Computed values

low-density a-InGaZnO4 model with ρ = 5.53 g·cm⁻³, In atom (with a share of the trapped electrons; neighbours O at 2.13, 2.25, 2.29 and 2.64 Å; nearest metal In at 2.85 Å; 1.93 Å from the defect) at an O vacancy holding one H (charge -1; as H on metal; the missing O was bonded to 2 In and 1 Ga; nearest metals In at 1.9 Å, Ga at 1.9 Å, In at 2.1 Å, Zn at 3.9 Å and Zn at 3.9 Å) | DFT (r2SCAN) (remark: a learned potential made the glass; metals trap two of the electrons, and in HSE06 such forms are almost never as stable as charge +1) | change in atomic-sphere s occupancy Δns (same atom, with the defect minus without): 0.14